Calculated properties

We ran DFT (r2SCAN) on the Ag-Sn compound AgSn2 in Fm-3m ((111) plane strained biaxially by +0.8%) and found that its lowest zone-center optical phonon frequency (negative if imaginary) is 82.38 cm-1. We ran DFT-PBEsol on GaAlPSb in R3m and found that its average volume per atom is 24 Å³ per atom. When the Li-Ga compound Li3Ga in Fm-3m is calculated with DFT (LDA), the lowest zone-center optical phonon frequency (negative if imaginary) is 216.8 cm-1. When the Na-Be-Bi compound NaBeBi in P63/mmc is calculated with hybrid DFT (HSE06) (remark: doubtful), the me* is 0.13 m0. When BaCu2AsP in I4mm is calculated with DFT (LDA), the average volume per atom is 19 Å³ per atom. We ran DFT-PBEsol on the Ti-Pt-Pd compound TiPt6Pd in P4/mmm (remark: without LO-TO splitting) and found that its ω_max(Γ) is 205 cm-1. When barium gallium aluminum selenide (BaGaAlSe4) in P4/nbm is calculated with rev-vdW-DF2 (remark: doubtful), the hole effective mass (harmonic mean over directions) is 0.607 m0. We ran PET-OMAD-S (machine-learned potential) on CdZn4S3Te2 in R3m (+1.5% biaxial strain in the (11-20) plane) and found that its lowest zone-center optical phonon frequency (negative if imaginary) is 25.06 cm-1. We ran DFT (r2SCAN) on the Ca-Li-Lu-In compound CaLiLuIn in F-43m and found that its density ρ is 5.382 g cm⁻³, its average nearest-neighbour interatomic distance is 3.232 Å, its lattice parameter a is 7.463 Å and its average distance from the Lu site to its 8 nearest neighbors is 3.232 Å. We ran DFT (r2SCAN) on Ba3Sr in Cmmm and found that its formation energy per atom is 0.0 eV/atom. When BaRhGeSi2 in I4mm is calculated with DFT (r2SCAN), the density ρ is 6.125 g cm⁻³, the average nearest-neighbour interatomic distance is 2.632 Å, the lattice parameter a is 4.375 Å, the lattice parameter c is 10.46 Å and the average distance from the Ba site to its 17 nearest neighbors is 3.406 Å. We ran DFT (LDA) on BaCa2O3 in Immm (on the lattice of BaSr2O3) and found that its calculated minimum vertical band gap is 2.323 eV. When strontium magnesium bismuth antimonide (SrMg2BiSb) in Cmcm is calculated with optB88-vdW (remark: doubtful), the hole effective mass (harmonic mean over directions) is 0.295 m0. When GaAl4SbAs4 in Imm2 (at 6 gigapascals) is calculated with PET-OMAD-S (machine-learned potential), the average volume per atom is 22 Å³ per atom. We ran DFT (r2SCAN) on the Mo-Ru-Co compound MoRu4Co in R3 ((0001) plane strained biaxially by +1.6%) (remark: without LO-TO splitting) and found that its ω_max(Γ) is 246 cm-1. When Ge3Bi2S6 in R3m is calculated with DFT (LDA), the average volume per atom is 21 Å³ per atom. When the Au-Cu-Zn-Al compound AuCuZnAl in P4mm is calculated with hybrid DFT (HSE06), the calculated energy gap is 0.0 eV. When NaCa4B3N6 in Im-3m is calculated with LAK, the me* is 0.42 m0. We ran PET-OMAD-S (machine-learned potential) on BaZnAgSnGe in Imm2 (remark: without LO-TO splitting) and found that its ω_max(Γ) is 179 cm-1. When the Ti-Au-Al compound Ti3AuAl2 in P4/mmm is calculated with hybrid DFT (HSE06), the C33 is 182.6 GPa, the C44 is 109.1 GPa, the Hill-averaged Poisson ratio is 0.279, the isotropic aggregate VP is 5.723 km/s, the polycrystalline shear wave velocity is 3.167 km/s and the Debye temperature derived from elastic moduli is 415.3 K. When ordered Ge0.75Si0.25 in P-4m2 (under uniaxial strain of +3% in the [001] direction) is calculated with GFN1-xTB (tight binding), the E_strain is 4.871 meV atom⁻¹ and the uniaxial normal stress (compression negative) is 2.236 GPa. When zirconium(IV) nitride (Zr3N4) in C2/m is calculated with DFT (r2SCAN), the calculated minimum vertical band gap is 1.164 eV. Measurements on Zr3N4 (cubic (c-Zr3N4), I-43d) find a band gap of 1.6 eV. We ran DFT (r2SCAN) on lithium selenide (LiSe2) in P21/c and found that its average volume per atom is 24 Å³ per atom. When Co3Si in P63/mmc is calculated with PET-MAD-S 1.6 (machine-learned potential), the average volume per atom is 10 Å³ per atom.